Simulation summary

| Crystal | Case | Theory | Remark | Result |
|---|---|---|---|---|
| amorphous indium-gallium oxide (3:1 In:Ga) | In atom (bonded to 6 O; 3.96 Å from the defect) at interstitial H (charge +1; as a hydroxyl; nearest metals In at 2.5 Å, In at 2.7 Å, In at 2.9 Å, In at 3.0 Å and In at 3.1 Å) | HSE06 on r2SCAN geometries | such values missed their lab check, which had only other elements; a learned potential made the glass | ¹¹⁵In NMR quadrupolar coupling parameter C_Q -149 MHz |
| amorphous indium-zinc oxide (2:1 In:Zn) | In atom (neighbours O at 2.11, 2.13, 2.21, 2.25, 2.28 and 2.28 Å; nearest metal In at 3.26 Å; 2.57 Å from the defect) at interstitial H (charge +1; as a hydroxyl; nearest metals Zn at 2.5 Å, In at 2.6 Å, In at 2.6 Å, Zn at 2.7 Å and In at 2.8 Å) | DFT-r2SCAN | such values missed their lab check, which had only other elements; a learned potential made the glass | ¹¹⁵In NMR quadrupolar coupling parameter C_Q 123 MHz; quadrupolar asymmetry parameter ηQ 0.32 |
| amorphous indium gallium zinc oxide with an atomic ratio of In:Ga:Zn = 3:2:1 | In atom (bonded to 5 O at 2.02 to 2.44 Å), defect-free, quenched sample 4 | r2SCAN with semicore states | such values missed their lab check, which had only other elements; a learned potential made the glass | ¹¹⁵In NMR quadrupolar coupling parameter C_Q -141 MHz |
| amorphous InGaZnO4 of low density (4.75 g/cm³) | In atom (bonded to 5 O; 2.74 Å from the defect) at an O vacancy (charge 0; the missing O was bonded to 2 In and 1 Ga; nearest metals In at 1.5 Å, Ga at 1.7 Å, Zn at 2.5 Å, In at 2.7 Å and Ga at 3.0 Å) | DFT-r2SCAN | such values missed their lab check, which had only other elements; a learned potential made the glass; includes a lasting rearrangement of the glass | ¹¹⁵In NMR quadrupolar coupling parameter C_Q 388 MHz; quadrupolar asymmetry parameter ηQ 0.10 |
| amorphous indium-zinc oxide (5:1 In:Zn) | In atom (bonded to 5 O; 3.87 Å from the defect) at an O vacancy holding one H (charge +1; as H on metal; the missing O was bonded to 3 In; nearest metals In at 1.9 Å, In at 2.0 Å, In at 2.1 Å, In at 3.6 Å and In at 3.7 Å) | HSE06 on r2SCAN geometries | such values missed their lab check, which had only other elements; a learned potential made the glass; the sign means little, as η is near 1 | ¹¹⁵In NMR quadrupolar coupling parameter C_Q 130 MHz |
| amorphous indium-gallium oxide (1:1 In:Ga) | In atom (bonded to 6 O; 3.76 Å from the defect) at interstitial H (charge +1; as a hydroxyl; nearest metals Ga at 2.5 Å, In at 2.7 Å, In at 2.7 Å, Ga at 2.8 Å and In at 3.1 Å) | LAK on r2SCAN geometries | such values missed their lab check, which had only other elements; a learned potential made the glass | ¹¹⁵In NMR quadrupolar coupling parameter C_Q 286 MHz |
| amorphous In-Ga oxide (In:Ga = 1:5) | In atom (bonded to 5 O; 3.88 Å from the defect) at interstitial H (charge -1; as H on metal; nearest metals Ga at 1.5 Å, Ga at 2.6 Å, Ga at 2.7 Å, In at 2.8 Å and Ga at 3.1 Å) | HSE06 on r2SCAN geometries | such values missed their lab check, which had only other elements; a learned potential made the glass; usually not the lowest form at this charge; includes a lasting rearrangement of the glass | ¹¹⁵In NMR quadrupolar coupling parameter C_Q 138 MHz |
| amorphous In-Ga oxide (In:Ga = 2:1) | In atom (bonded to 6 O; 3.43 Å from the defect) at an O vacancy holding two H (charge 0; as two H on metals; the missing O was bonded to 1 In and 2 Ga; nearest metals Ga at 2.0 Å, Ga at 2.1 Å, In at 2.4 Å, In at 2.9 Å and Ga at 3.6 Å) | DFT-r2SCAN | such values missed their lab check, which had only other elements; a learned potential made the glass | ¹¹⁵In NMR quadrupolar coupling parameter C_Q 199 MHz; quadrupolar asymmetry parameter ηQ 0.72 |
| amorphous In2O3 | In atom (bonded to 4 O; to 5 O without the defect; 2.49 Å from the defect) at an O vacancy (charge 0; the missing O was bonded to 3 In; nearest metals In at 1.9 Å, In at 2.0 Å, In at 2.3 Å, In at 2.5 Å and In at 3.4 Å) | LAK on r2SCAN geometries | such values missed their lab check, which had only other elements; a learned potential made the glass; it may ionize in a larger cell; includes a lasting rearrangement of the glass | ¹¹⁵In NMR quadrupolar coupling parameter C_Q -136 MHz |
| amorphous In-Ga-Zn oxide (In:Ga:Zn = 3:1:1) | In atom (neighbours O at 2.09, 2.12, 2.14 and 2.21 Å; H at 1.75 Å; nearest metal Ga at 3.11 Å; 1.75 Å from the defect) at an O vacancy with one H 2.2 Å away (charge -1; as H on metal; the missing O was bonded to 4 In; the metals nearest to the vacant site are In at 1.8 Å, In at 2.0 Å, In at 2.4 Å, In at 2.6 Å and In at 3.7 Å) | LAK on r2SCAN geometries | such values missed their lab check, which had only other elements; a learned potential made the glass; it may ionize in a larger cell; metals trap two of the electrons, and in HSE06 such forms are almost never as stable as charge +1 | ¹¹⁵In NMR quadrupolar coupling parameter C_Q 279 MHz; quadrupolar asymmetry parameter ηQ 0.82 |
| amorphous indium gallium zinc oxide with an atomic ratio of In:Ga:Zn = 2:1:3 | In atom (bonded to 5 O; 2.61 Å from the defect) at an O vacancy with two H 3.6 and 3.9 Å away (charge +2; as one H on metal and a hydroxyl; the missing O was bonded to 1 In and 3 Zn; the metals nearest to the vacant site are Zn at 1.7 Å, Zn at 2.2 Å, Zn at 2.2 Å, In at 2.5 Å and Zn at 3.0 Å) | HSE06 on r2SCAN geometries | such values missed their lab check, which had only other elements; a learned potential made the glass | ¹¹⁵In NMR quadrupolar coupling parameter C_Q -232 MHz |
| amorphous indium gallium zinc oxide with an atomic ratio of In:Ga:Zn = 10:1:1 | In atom (neighbours O at 2.08, 2.09 and 2.16 Å; H at 1.73 Å; nearest metal In at 3.35 Å; 1.73 Å from the defect) at an O vacancy holding one H (charge +1; as H on metal; the missing O was bonded to 4 In; nearest metals In at 2.0 Å, In at 2.5 Å, In at 2.6 Å, In at 3.4 Å and In at 4.2 Å) | DFT-r2SCAN | such values missed their lab check, which had only other elements; a learned potential made the glass | ¹¹⁵In NMR quadrupolar coupling parameter C_Q -403 MHz; quadrupolar asymmetry parameter ηQ 0.65 |
| amorphous indium gallium zinc oxide with an atomic ratio of In:Ga:Zn = 2:1:2 | In atom (bonded to 5 O; 2.76 Å from the defect) at interstitial H (charge +1; as a hydroxyl; nearest metals Zn at 2.5 Å, In at 2.7 Å, Zn at 2.7 Å, In at 2.8 Å and In at 3.5 Å) | HSE06 on r2SCAN geometries | such values missed their lab check, which had only other elements; a learned potential made the glass; includes a lasting rearrangement of the glass | ¹¹⁵In NMR quadrupolar coupling parameter C_Q -76 MHz |